DFT results

1. w-AlN, boron–hydrogen defect pair (B_{Al}–H_{i}), charge 0, spin 1/2, about Cs symmetry, nucleus: B with 3 N at 1.60 Å and 2 Al at 2.45 to 2.46 Å, part of the defect and with the most spin: PBEsol on HSE06 geometries (remark: this charge is never the stable one) isotropic hyperfine parameter a for ¹¹B 99.0 MHz, axial part b of the boron-11 hyperfine tensor (where A∥ = a + 2b) 32.6 MHz, boron-11 quadrupole coupling constant (QCC) -0.19 MHz, Voronoi spin population of the atom 0.443 electrons
2. c-BN, carbon–carbon defect pair (C_{N}–C_{N}), charge -1, spin 1/2, about C2v symmetry, nucleus: B with 1 C at 1.56 Å and 3 N at 1.57 to 1.58 Å, 1.56 Å from the atom with the most spin, mean of 4 alike: DD-PBE0 on HSE06 geometries isotropic hyperfine parameter a for ¹¹B -9.66 MHz, axial part b of the boron-11 hyperfine tensor (where A∥ = a + 2b) 1.08 MHz, boron-11 quadrupole coupling constant (QCC) -1.67 MHz, Voronoi spin population of the atom -0.003 electrons